RbMnCl₄ (Pm); DFT (PBE); density: 2.70 g/cm³; energy above competing phases: 34 meV/atom; cohesive energy: 3.09 eV/atom